rutile SnO₂ by HSE06@PBE -> theoretical band gap Eg 2.68 eV [experimental value: band gap = 3.6 eV (n-type)]
monoclinic tin zinc oxide Sn₂ZnO₃ (C2/m, no. 12), +3% biaxial strain in the (001) plane by DFT (r2SCAN) -> a 9.787 Å, b-axis lattice constant 5.546 Å, lattice constant c 8.215 Å, density ρ 5.655 g cm⁻³, mean nearest-neighbour (NN) spacing 2.110 Å, shortest Sn–X distance (X in the first shell) 2.183 Å
cubic tungsten oxide WO₃ (Pm3̄m, no. 221), +1.6% biaxial strain in the (110) plane, other dimensions held by PBE+rVV10L (remark: without LO-TO splitting) -> highest Γ-point phonon frequency 543 cm⁻¹
rhombohedral Cd₃BeS₃Se (R3m, no. 160) by DFT-PBEsol (remark: without LO-TO splitting) -> highest Γ-point phonon frequency 477 cm⁻¹
trigonal Sr₂In₂SnPb intermetallic (P3m1, no. 156) by DFT-PBE -> formation enthalpy -0.44 eV per atom
Ga2Al2PAs3 (Cm), +2% uniaxial strain along [100] by MACE-MPA-0 (machine-learned potential) -> cell volume per atom 23.1 Å³ per atom
orthorhombic aluminum tantalum niobium oxide Al₂TaNbO₈ (Pnc2, no. 30), +1.5% biaxial strain in the (100) plane by DFT (r2SCAN) -> me* 1.15 mₑ
tetragonal vanadium zirconium carbide VZrC₂ (P4/nmm, no. 129) by DFT (r2SCAN) (remark: doubtful) -> DOS within ~0.2 eV of EF 0.472 states/eV per atom